DFT results

Compound & System & Functional & Remark & E$_{seg}$ relative to an interstitial site in bulk Ru (negative if bound) [eV] \\
\hline
C at the Σ13 (31$\bar{4}$0)[0001] STGB in hcp Ru & solute replacing Ru at 0.4 Å from the GB plane, coverage of 1 atom per 0.83 nm² & DFT (r2SCAN) & this method missed its lab check; the solute relaxes over 1 Å off that site & -0.29 \\